Simulation summary

The O–O complex (Oᵢ–Oᵢ) in quartz (silica) [P3₂21] (charge +1, spin 1/2, about C2 symmetry, nucleus: O with 2 Si at 1.62 to 1.63 Å, 2.57 Å from the atom with the most spin, mean of 2 alike) was studied in DFT-HSE06, where its isotropic hyperfine parameter a for ¹⁷O equals -6.94 MHz, its ¹⁷O dipolar hyperfine coupling T (A∥ = a_iso + 2T) equals -2.40 MHz, its ¹⁷O NQCC equals -5.63 MHz, its asymmetry parameter of the electric-field-gradient (EFG) tensor equals 0.26, its local spin population from Voronoi analysis equals 0.012 electrons and its N_s↑ − N_s↓ in the atom's PAW sphere equals 0.001 electrons.